Simulation summary

chlorine incorporated in place of oxygen in a low-density amorphous InGaZnO4 network (mass density 4.75 g/cm³), O site with Ga–O = 1.83 Å, Zn–O = 2.00 Å and In–O = 2.06 Å before defect formation | HSE06 (remark: a learned potential made the glass; not checked against measurements; one site in one model; the ion has left its site, so it's more like an interstitial near a neutral vacancy) | transition level below conduction band (+1/-1) -0.23 eV
wurtzite AlN, (0001) film at +2% biaxial strain | r²SCAN (remark: the same calculation in r2SCAN+rVV10 missed its lab check) | electromechanical coupling kt² 11.1 %
amorphous SiO2 with 4.1 OH per 100 Å² of surface, reaction O-[C5H15N2Si]* + MoCl5 → O-MoCl4* + [C5H15N2Si]Cl at a full inhibitor layer of tris(dimethylamino)(methyl)silane (bound by SiMe(NMe2)3 + H* → SiC5H15N2* + C2H7N; 1.4 per nm²), A = 1.45 nm² per cell | r2SCAN+rVV10 (remark: one patch of a glass that a learned potential made; the slab has a lower form) | reacting Si-Cl distance at the transition state 2.23 Å | reacting Mo-O distance at the transition state 2.16 Å | reacting Si-O distance at the transition state 2.18 Å | reacting Mo-Cl distance at the transition state 2.48 Å
bare RuAl (110) substrate, C atom (in C2H6Si; bonded to 3 H and Si; one of 2 alike) of reacted SiMe2Cl2 (split into C2H6Si (on Ru) and 2 × Cl (on Al and Ru)), at a coverage of 1.00/nm² | r2SCAN+rVV10 (remark: other products may be lower) | bond length C-H 1.09 Å | bond length C-Si 1.89 Å | height above the adsorbate-free surface's top heavy atom 3.2 Å